{"formula": "one Br atom on free-standing graphene with a divacancy whose 4 rim atoms are replaced by O", "case": "at the transition state for passing through", "xc": "r2SCAN+rVV10", "remark": "bonds of the sheet break open", "separation from the middle plane of the host sheet [Å]": 0.42, "Br Bader charge [e]": 0.15, "atomic magnetic moment of Br, integrated over the PAW sphere [μ_B]": 0.00, "nearest-neighbor distance from guest Br to sheet C [Å]": 1.83, "maximum atomic displacement in the sheet [Å]": 3.08, "distortion energy of the sheet [eV]": 4.48}
{"formula": "BP (F-43m) with S on 6.25% of the P sites (2.7×10²¹ cm⁻³)", "case": "periodic array of neutral dopants, at the undoped r2SCAN lattice, no spin-orbit coupling", "xc": "r²SCAN", "remark": "not checked against measurements", "doping-induced valence band edge shift (aligned at the host cores) [eV]": -0.158, "remaining spectral weight at the top of the valence band [%]": 98, "S share of the VB edge [%]": 2.3, "shift of the conduction band minimum on doping, referenced to the host atomic cores [eV]": -0.146, "Bloch spectral weight of the CB edge [%]": 97, "projection of the CBM state onto S [%]": 6.4}